Computed values

formula & symmetry & system & method & remark & paramagnetic DMFT electronic thermal conductivity at 600 K [W/m·K] \\
\hline
Sc2ZrCo9 & R-3m & - & r²SCAN+DMFT at 600 K with a fixed double counting & with mostly assumed scattering & 19.3 \\
Tc$_7$Ni$_9$ & #139 & - & r²SCAN+DMFT at 600 K with a fixed double counting & with mostly assumed scattering & 48.9 \\
LaCo$_2$AsN & #63 & - & r²SCAN+DMFT at 600 K with a fixed double counting & with mostly assumed scattering & 13.4 \\
Nb$_2$Mn$_3$Ni & #194 & - & r²SCAN+DMFT at 600 K with a fixed double counting & with mostly assumed scattering & 18.4 \\
GeVO2 & R-3m & - & r²SCAN+DMFT at 600 K & with mostly assumed scattering & 36.9 \\
Sc$_2$Ti$_2$N$_3$ & #166 & double counting: following, bands: r2scan, kelvin: 600 & r²SCAN+DMFT at 600 K & with mostly assumed scattering & 19.2 \\
CuIrO4 & Cmmm & - & r²SCAN+DMFT at 600 K & with mostly assumed scattering & 7.8 \\
Th$_2$Mn$_2$C$_3$ & #12 & double counting: fixed, bands: r2scan, kelvin: 600 & r²SCAN+DMFT at 600 K with a fixed double counting & with mostly assumed scattering & 11.0 \\